Computed values

| crystal | symmetry | theory | remark | ΔE<sub>mix</sub> vs. Fd-3m Y<sub>2</sub>MnS<sub>4</sub> and Fd-3m Y<sub>2</sub>MnSe<sub>4</sub> [meV/atom] |
|---|---|---|---|---|
| Y<sub>2</sub>MnSeS<sub>3</sub> | No. 166 | r2SCAN | doubtful: it includes the strain energy of another functional's geometry | 4.411 |